Relaxed structures from a DFT study of Bi on P's site at the In core of the 90° Shockley partial in InP (F-43m)

They can include metastable forms and reference structures, such as a clean host or a free molecule. Learned potentials proposed many of the starting structures, and made any amorphous part.

The defect in the dipole's cell (BiIn288P287, charge +3, net moment 1 μB), relaxed in r2SCAN:
576
Lattice="20.4103 -20.5032 0.021 22.9027 20.5032 -0.0398 0 0 16.707" pbc="T T T"
P 11.415 -10.691 0.018
In 21.085 -9.824 0.004
In 28.267 -9.786 0.005
P 21.136 -7.263 0.003
P 28.302 -7.239 0.007
In 8.978 -6.374 0.004
In 16.335 -6.427 0.004
In 23.543 -6.389 0.002
In 30.704 -6.41 0.026
P 16.478 -3.865 0.003
P 37.702 -3.926 -0.003
P 23.69 -3.829 -0.005
P 30.785 -3.849 0.009
In 18.925 -3.005 -0.001
P 19.322 -0.463 0.002
In 14.406 0.56 0.012
P 36.878 2.926 -0.012
P 22.044 2.99 -0.008
P 14.86 3.061 -0.011
In 17.293 3.855 -0.003
In 24.47 3.871 -0.013
P 17.393 6.402 0.008
P 24.585 6.424 -0.007
P 31.874 6.351 0.035
In 34.301 7.227 -0.011
In 12.653 7.279 -0.008
In 19.797 7.262 -0.003
In 27.011 7.267 -0.003
P 12.649 9.811 -0.003
P 19.826 9.814 0.003
P 27.054 9.83 -0.01
In 15.045 10.645 0.037
In 22.225 10.682 -0.011
In 29.476 10.68 0.002
P 22.182 13.24 -0.019
P 29.463 13.253 -0.022
In 17.399 14.032 -0.005
In 24.586 14.091 -0.028
In 31.858 3.772 0.108
P 15.01 13.187 0.091
In 33.191 -3.079 0.288
P 33.941 -0.611 0.899
P 36.014 -0.629 1.737
P 30.042 -0.49 2.002
P 15.673 -0.438 2.018
In 4.673 0.437 2.031
In 40.868 0.44 2.032
In 25.371 0.454 1.99
In 23.238 17.51 2.039
P 22.876 20.059 2.033
P 17.63 -17.518 2.083
In 20.033 -16.651 2.087
P 19.912 -14.098 2.09
P 27.069 -14.02 2.079
In 15.028 -13.295 2.096
In 22.31 -13.234 2.091
P 15.04 -10.716 2.098
P 22.283 -10.679 2.089
P 29.443 -10.645 2.088
In 31.856 -9.87 2.094
In 10.208 -9.802 2.11
In 17.461 -9.845 2.097
In 24.675 -9.801 2.092
P 17.521 -7.274 2.103
P 31.846 -7.339 2.096
P 10.234 -7.211 2.095
P 24.718 -7.25 2.088
In 12.69 -6.409 2.085
In 19.946 -6.415 2.094
In 27.116 -6.401 2.089
P 20.097 -3.852 2.096
P 5.233 -3.834 2.086
P 12.784 -3.837 2.054
P 27.224 -3.847 2.076
In 36.522 -3.14 2.1
In 7.652 -2.95 2.075
In 15.26 -2.988 2.072
In 22.521 -2.968 2.079
In 29.622 -3.028 2.093
P 7.102 -0.421 2.055
P 22.924 -0.426 2.055
In 18.127 0.427 2.052
P 4.375 2.988 2.053
P 18.445 2.971 2.08
P 25.687 2.998 2.061
P 11.376 3.145 2.124
In 35.541 3.705 2.075
In 28.148 3.825 2.07
In 13.771 3.929 2.109
In 20.86 3.851 2.074
In 6.711 3.951 2.064
P 35.503 6.301 2.065
P 20.978 6.404 2.084
P 28.228 6.39 2.079
P 13.824 6.462 2.096
In 30.666 7.224 2.128
In 9.047 7.327 2.051
In 16.231 7.27 2.098
In 23.386 7.277 2.081
P 16.242 9.81 2.118
P 23.427 9.835 2.079
P 30.697 9.807 2.092
In 18.636 10.665 2.092
In 25.84 10.688 2.076
P 18.591 13.215 2.092
P 25.813 13.251 2.063
In 20.978 14.086 2.072
In 28.228 14.105 2.064
P 20.852 16.642 2.051
In 34.23 -6.525 2.225
P 33.027 2.882 2.247
P 34.17 -3.991 2.411
In 32.35 0.415 2.644
In 10.816 0.712 2.669
P 39.58 -0.442 4.047
In 28.821 0.433 4.035
In 37.095 0.422 3.986
In 8.348 0.64 4.029
P 26.431 -0.428 4.126
In 1.167 0.434 4.146
In 21.731 0.442 4.145
P 36.851 2.962 4.144
In 39.291 3.824 4.124
In 24.477 3.859 4.149
In 10.187 4.092 4.138
In 24.588 14.095 4.149
P 24.463 16.652 4.13
In 19.651 17.524 4.128
P 21.233 -17.523 4.172
In 23.619 -16.649 4.175
P 16.277 -14.122 4.178
P 23.503 -14.098 4.179
In 18.692 -13.257 4.176
In 25.88 -13.211 4.182
P 11.418 -10.704 4.192
P 18.678 -10.696 4.179
P 25.847 -10.669 4.181
In 13.842 -9.831 4.187
In 21.087 -9.832 4.178
In 28.241 -9.839 4.179
P 13.885 -7.251 4.193
P 21.141 -7.273 4.176
P 28.247 -7.304 4.179
In 30.661 -6.574 4.19
In 16.319 -6.394 4.186
In 23.542 -6.393 4.174
In 9.026 -6.291 4.178
P 30.641 -4.055 4.165
P 37.715 -3.9 4.201
P 16.439 -3.815 4.192
P 23.683 -3.838 4.166
P 9.052 -3.668 4.159
In 3.962 -2.992 4.167
In 11.606 -3.011 4.175
In 18.904 -2.981 4.177
In 26.088 -2.973 4.16
P 12.393 -0.528 4.224
P 3.595 -0.442 4.157
P 19.269 -0.433 4.168
In 14.754 0.453 4.19
P 14.921 2.999 4.172
P 22.046 2.989 4.157
P 29.343 2.951 4.18
P 7.849 3.147 4.167
In 17.322 3.861 4.178
P 31.869 6.342 4.24
P 17.4 6.407 4.186
P 24.595 6.42 4.161
P 10.232 6.594 4.18
In 34.303 7.211 4.16
In 12.652 7.332 4.172
In 19.803 7.265 4.174
In 27.02 7.275 4.163
P 19.828 9.815 4.177
P 27.07 9.845 4.16
P 12.643 9.859 4.18
In 15.057 10.635 4.213
In 22.227 10.684 4.168
In 29.494 10.712 4.171
P 22.185 13.24 4.159
P 29.505 13.299 4.15
In 17.404 14.051 4.186
In 31.842 3.764 4.331
P 15.033 13.168 4.266
In 32.929 -3.115 4.49
P 32.249 -0.628 5.125
P 30.169 -0.621 5.945
P 36.13 -0.502 6.131
In 40.836 0.428 6.136
P 5.243 -3.82 6.25
In 29.584 -3.113 6.238
In 7.657 -2.929 6.227
P 7.269 -0.37 6.153
P 22.904 -0.425 6.235
In 4.799 0.449 6.215
In 25.326 0.468 6.233
In 11.435 0.636 6.201
P 4.388 2.987 6.247
P 25.664 3.009 6.247
P 11.382 3.138 6.216
In 13.803 3.94 6.238
In 28.111 3.854 6.239
In 25.849 10.691 6.248
P 25.821 13.256 6.236
In 20.983 14.098 6.244
In 28.235 14.114 6.233
P 20.852 16.655 6.219
In 23.241 17.519 6.216
P 22.875 20.068 6.175
P 17.608 -17.527 6.254
In 20.019 -16.664 6.257
P 19.901 -14.109 6.266
P 27.069 -14.02 6.286
In 15.074 -13.256 6.271
In 22.3 -13.244 6.266
P 15.062 -10.692 6.27
P 22.275 -10.688 6.268
P 29.44 -10.617 6.284
In 10.212 -9.802 6.277
In 17.481 -9.832 6.265
In 24.665 -9.807 6.266
In 31.855 -9.846 6.296
P 17.536 -7.267 6.26
P 24.705 -7.258 6.265
P 31.848 -7.313 6.302
P 10.23 -7.207 6.271
In 12.679 -6.384 6.291
In 19.958 -6.41 6.262
In 27.105 -6.425 6.267
P 27.188 -3.876 6.261
P 12.763 -3.793 6.321
P 20.106 -3.85 6.253
In 15.257 -2.959 6.305
In 22.528 -2.968 6.255
In 36.517 -3.047 6.273
In 18.162 0.438 6.3
P 18.474 2.982 6.265
In 35.637 3.83 6.275
In 6.722 3.947 6.274
In 20.889 3.857 6.253
P 20.992 6.412 6.26
P 28.218 6.413 6.258
P 35.554 6.389 6.251
P 13.825 6.468 6.254
In 16.237 7.275 6.276
In 23.401 7.279 6.251
In 30.653 7.252 6.303
In 9.032 7.359 6.276
P 16.243 9.814 6.302
P 23.436 9.838 6.253
P 30.694 9.827 6.266
In 18.641 10.662 6.266
P 18.602 13.208 6.265
In 34.243 -6.514 6.369
P 15.693 -0.406 6.387
P 33.214 2.936 6.429
P 34.197 -3.974 6.485
In 33.848 0.463 6.817
In 29.114 0.442 8.186
In 37.373 0.398 8.163
P 21.225 -17.527 8.343
In 23.606 -16.648 8.349
P 16.49 -3.862 8.35
P 8.873 -3.82 8.347
P 23.693 -3.825 8.345
In 3.987 -2.976 8.345
In 11.319 -3.03 8.321
In 26.099 -2.945 8.343
P 10.633 -0.498 8.277
P 19.36 -0.463 8.342
P 39.766 -0.456 8.27
P 3.64 -0.425 8.321
P 26.617 -0.417 8.25
In 1.177 0.429 8.305
In 21.768 0.449 8.329
P 36.881 2.927 8.341
P 7.922 3.045 8.337
P 22.059 2.996 8.344
P 29.374 2.981 8.307
In 39.298 3.833 8.32
In 24.481 3.875 8.339
In 10.266 3.972 8.347
P 24.59 6.428 8.346
P 10.247 6.498 8.335
In 34.3 7.228 8.342
In 12.651 7.299 8.348
In 27.014 7.268 8.35
P 12.649 9.827 8.35
P 27.051 9.831 8.343
In 22.24 10.7 8.342
P 29.447 13.246 8.332
P 22.196 13.258 8.334
In 17.403 14.036 8.349
In 24.601 14.109 8.326
P 24.482 16.669 8.304
In 19.655 17.494 8.316
P 16.285 -14.115 8.361
P 23.503 -14.092 8.354
In 18.699 -13.25 8.358
In 25.867 -13.164 8.355
P 11.414 -10.689 8.372
P 18.679 -10.688 8.356
P 25.865 -10.622 8.356
In 13.846 -9.847 8.361
In 21.088 -9.825 8.356
In 28.258 -9.764 8.363
P 13.907 -7.275 8.351
P 21.142 -7.263 8.354
P 28.298 -7.222 8.362
In 8.957 -6.394 8.359
In 16.341 -6.427 8.354
In 23.546 -6.385 8.354
In 30.705 -6.407 8.378
P 37.706 -3.922 8.35
P 30.784 -3.845 8.362
In 18.939 -3.002 8.351
In 8.206 0.502 8.356
P 14.947 3.148 8.358
In 17.373 3.911 8.353
P 17.426 6.448 8.363
P 31.873 6.352 8.388
In 19.828 7.291 8.35
P 19.841 9.839 8.357
In 15.049 10.652 8.391
In 29.472 10.676 8.355
P 15.013 13.194 8.444
In 14.675 0.638 8.497
In 31.857 3.773 8.462
In 33.191 -3.078 8.641
P 33.939 -0.61 9.253
P 36.013 -0.629 10.089
In 11.963 0.653 10.081
P 12.767 -3.782 10.34
In 25.381 0.457 10.343
P 17.636 -17.519 10.436
In 20.04 -16.654 10.438
P 19.913 -14.101 10.443
P 27.065 -14.021 10.425
In 15.029 -13.301 10.448
In 22.31 -13.236 10.443
P 15.045 -10.724 10.447
P 22.283 -10.68 10.443
P 29.439 -10.627 10.439
In 31.854 -9.863 10.449
In 17.466 -9.849 10.446
In 24.673 -9.796 10.447
P 17.529 -7.279 10.449
P 31.846 -7.333 10.45
P 10.231 -7.202 10.448
P 24.717 -7.245 10.443
In 12.68 -6.373 10.406
In 19.952 -6.417 10.445
In 27.114 -6.394 10.448
P 20.107 -3.853 10.446
P 5.24 -3.82 10.447
P 27.222 -3.841 10.432
In 15.275 -2.988 10.415
In 22.529 -2.965 10.432
In 29.622 -3.026 10.447
P 30.038 -0.487 10.356
P 22.936 -0.423 10.409
In 4.781 0.444 10.44
In 18.255 0.441 10.428
In 40.891 0.44 10.373
P 4.378 2.984 10.414
P 18.483 2.989 10.44
P 25.691 3.002 10.417
P 11.419 3.106 10.428
In 35.541 3.704 10.427
In 28.151 3.827 10.425
In 6.711 3.947 10.394
In 20.892 3.865 10.434
P 35.503 6.301 10.418
P 20.994 6.417 10.439
P 28.231 6.393 10.433
In 9.032 7.35 10.399
In 23.4 7.287 10.436
P 23.435 9.844 10.433
P 30.699 9.811 10.445
In 18.645 10.678 10.448
In 25.847 10.698 10.431
P 18.598 13.226 10.446
P 25.82 13.261 10.419
In 20.986 14.094 10.426
In 28.234 14.117 10.424
P 20.862 16.65 10.405
In 23.25 17.515 10.393
P 22.908 20.066 10.36
In 10.211 -9.795 10.465
In 36.522 -3.139 10.453
In 7.657 -2.935 10.468
P 15.845 -0.463 10.454
P 7.244 -0.383 10.524
In 13.793 3.996 10.457
P 13.837 6.512 10.451
In 30.668 7.228 10.482
In 16.252 7.291 10.456
P 16.25 9.828 10.473
In 34.231 -6.523 10.579
P 33.025 2.882 10.6
P 34.171 -3.989 10.764
In 32.347 0.416 10.998
P 12.411 -0.489 12.296
In 37.096 0.422 12.332
P 39.582 -0.441 12.381
In 28.82 0.434 12.392
P 21.231 -17.523 12.529
In 23.616 -16.648 12.531
P 16.277 -14.122 12.531
P 23.502 -14.098 12.533
In 18.692 -13.256 12.528
In 25.879 -13.21 12.529
P 11.418 -10.702 12.544
P 18.677 -10.696 12.532
P 25.847 -10.667 12.533
In 13.841 -9.828 12.525
In 21.086 -9.832 12.531
In 28.241 -9.839 12.539
P 21.14 -7.272 12.531
P 28.246 -7.304 12.535
P 13.884 -7.247 12.506
In 30.661 -6.574 12.546
In 16.324 -6.406 12.53
In 23.541 -6.392 12.53
In 9.032 -6.278 12.539
P 30.641 -4.055 12.52
P 16.45 -3.833 12.53
P 23.683 -3.836 12.523
P 9.069 -3.655 12.531
In 3.962 -2.993 12.53
In 11.629 -2.965 12.484
In 18.913 -2.986 12.525
In 26.088 -2.97 12.519
P 3.59 -0.443 12.506
P 26.429 -0.426 12.486
In 1.164 0.434 12.491
In 21.769 0.444 12.515
P 14.923 2.995 12.504
P 22.055 2.992 12.523
P 29.343 2.952 12.536
P 36.851 2.962 12.495
P 7.852 3.148 12.49
In 39.291 3.824 12.475
In 17.319 3.859 12.527
In 24.484 3.862 12.508
In 10.207 4.059 12.503
P 17.405 6.407 12.54
P 24.599 6.423 12.518
P 10.239 6.57 12.485
In 34.303 7.212 12.513
In 12.648 7.341 12.535
In 19.806 7.265 12.528
In 27.023 7.278 12.518
P 19.83 9.816 12.531
P 27.073 9.848 12.515
P 12.641 9.867 12.535
In 22.228 10.685 12.522
In 29.497 10.717 12.524
P 22.186 13.241 12.514
P 29.51 13.304 12.506
In 17.404 14.052 12.54
In 24.588 14.095 12.506
P 24.463 16.652 12.488
In 19.651 17.525 12.479
P 37.715 -3.899 12.554
P 19.322 -0.442 12.555
In 14.77 0.438 12.566
In 8.316 0.634 12.634
P 31.87 6.343 12.594
In 15.057 10.637 12.569
P 15.033 13.17 12.62
In 31.842 3.764 12.685
In 32.928 -3.115 12.843
P 32.249 -0.628 13.478
In 10.816 0.723 13.838
P 30.169 -0.622 14.3
P 36.134 -0.501 14.481
In 40.814 0.427 14.478
P 11.389 3.124 14.529
P 22.844 20.062 14.506
P 17.601 -17.526 14.608
In 20.011 -16.66 14.61
P 19.898 -14.105 14.62
P 27.073 -14.016 14.63
In 15.072 -13.249 14.622
In 22.298 -13.241 14.618
P 15.057 -10.683 14.616
P 22.274 -10.685 14.622
P 29.447 -10.644 14.631
In 10.212 -9.801 14.631
In 17.478 -9.832 14.618
In 24.666 -9.81 14.62
P 17.53 -7.268 14.614
P 24.704 -7.26 14.621
P 10.237 -7.209 14.622
In 12.691 -6.396 14.611
In 19.953 -6.412 14.617
In 27.105 -6.428 14.625
P 20.101 -3.852 14.611
P 27.188 -3.878 14.617
P 5.238 -3.84 14.61
P 12.782 -3.82 14.618
In 29.583 -3.114 14.593
In 7.656 -2.952 14.609
In 15.262 -2.99 14.639
In 22.525 -2.971 14.612
In 36.515 -3.047 14.626
P 7.09 -0.43 14.617
P 22.911 -0.428 14.613
In 4.672 0.44 14.629
In 25.33 0.468 14.599
P 4.382 2.99 14.606
P 18.45 2.972 14.622
P 25.665 3.009 14.607
In 20.868 3.849 14.611
In 35.638 3.831 14.627
In 13.776 3.923 14.566
In 28.112 3.855 14.596
In 6.718 3.954 14.592
P 20.983 6.404 14.616
P 28.218 6.413 14.614
P 35.554 6.39 14.603
P 13.827 6.457 14.601
In 9.054 7.324 14.608
In 16.23 7.27 14.628
In 23.393 7.272 14.606
P 23.431 9.83 14.608
P 30.694 9.827 14.619
In 18.638 10.657 14.62
In 25.845 10.683 14.603
P 18.598 13.204 14.619
P 25.815 13.245 14.592
In 20.978 14.093 14.598
In 28.229 14.1 14.59
P 20.843 16.65 14.572
In 23.23 17.515 14.569
In 31.854 -9.85 14.654
P 31.847 -7.317 14.658
In 34.242 -6.515 14.724
P 15.689 -0.444 14.731
In 18.144 0.428 14.653
In 30.653 7.252 14.658
P 16.242 9.81 14.656
P 34.196 -3.975 14.838
P 33.214 2.936 14.782
In 33.851 0.463 15.169
In 29.116 0.441 16.542
In 37.371 0.397 16.517
P 39.763 -0.456 16.624
P 26.62 -0.42 16.611
Bi 11.415 -0.213 16.622
P 21.214 -17.52 16.697
In 23.597 -16.638 16.702
P 16.281 -14.109 16.714
P 23.502 -14.085 16.707
In 18.696 -13.246 16.712
In 25.874 -13.171 16.707
P 18.674 -10.685 16.713
P 25.867 -10.629 16.709
In 13.845 -9.841 16.712
P 13.898 -7.269 16.702
P 8.944 -3.79 16.699
In 11.44 -3.07 16.695
In 3.965 -2.997 16.696
In 26.097 -2.947 16.698
P 3.494 -0.462 16.681
In 1.077 0.43 16.661
In 21.738 0.444 16.693
In 8.124 0.575 16.681
P 29.376 2.98 16.662
P 7.904 3.094 16.683
In 39.293 3.838 16.673
In 10.281 3.937 16.672
P 10.251 6.473 16.686
P 24.461 16.648 16.657
In 19.649 17.492 16.67
